NaBiF₄ (No. 123) by DFT (PBEsol) => VRH shear modulus G 27.27 GPa, Young's modulus (Voigt–Reuss–Hill average) 71.52 GPa, second-order elastic constant C11 134.9 GPa, second-order elastic constant C12 55.16 GPa, second-order elastic constant C13 29.36 GPa